(0001) face of ruthenium with 25% of its hcp hollows filled by oxygen in a 2×2 superstructure, N atom (bonded to C and Mo, and to 2 Ru of the surface) of intact adsorbed Mo(NtBu)2(NMe2)2, coverage 0.57 per nm² by r2SCAN+rVV10 => r(N-C) 1.52 Å, r(N-Mo) 1.98 Å, shortest N–Ru_surf bond distance 2.24 Å, longest N–Ru bond length to the surface 2.25 Å, height above the topmost non-hydrogen atom of the adsorbate-free surface 0.9 Å
clean Mo(110), N atom (in C3H11AlN; bonded to 3 C and Al) of reacted AlH3(NMe3) (split into C3H11AlN (on Mo) and H (on Mo)), coverage 0.89 per nm² by r2SCAN+rVV10 (remark: other products may be lower) => r(N-C) 1.48 Å, r(N-Al) 1.99 Å, height above the topmost non-hydrogen atom of the adsorbate-free surface 4.0 Å